First-principles data

Q: What does r²SCAN+rVV10 give for a short-circuited MIM structure (insulator: wurtzite AlN(0001), electrodes: TaC(110)) (8 cation planes thick, rock-salt TaC strained to fit the film, abrupt single-domain model, at the interface that the polarization points away from) (remark: not checked against measurements; an electrode reconstructed)?
A: The areal density of contacts from the film's N to the electrode's C is 2.4 per nm², the shortest length of contacts from the film's N to the electrode's C is 1.47 Å, the mean length of contacts from the film's N to the electrode's C is 1.50 Å, the areal density of contacts from the film's N to the electrode's Ta is 12.0 per nm², the shortest length of contacts from the film's N to the electrode's Ta is 2.16 Å and the mean length of contacts from the film's N to the electrode's Ta is 2.43 Å.